Calculated properties

A C atom (bonded to 3 H and C; C-C 1.50 Å) of intact adsorbed AlMe2(OiPr) on amorphous SiO2 with 4.1 Si-CH3 per nm² (coverage 0.69 per nm²) was studied in r2SCAN ΔSCF on r2SCAN+rVV10 geometries (remark: its lab check passed, but had no case like this; one small patch, and a learned potential made the glass), where its C 1s BE (vs. E_vac of the adsorbate-free surface, one-point calibration to experiment) equals 289.44 eV.